Simulation summary

Ca$_3$Cu$_2$O$_4$Cl$_2$ (I4/mmm)
functional: r2SCAN+rVV10
largest atomic magnetic moment: 0.49 Bohr magnetons
saturation magnetisation μ_0M_s: 0.00 T
FM stabilisation energy against the most favourable competing order: -62 meV per magnetic atom

LiMg$_2$AlTeSe$_2$S (R-3m)
functional: r²SCAN
bulk modulus B: 35 GPa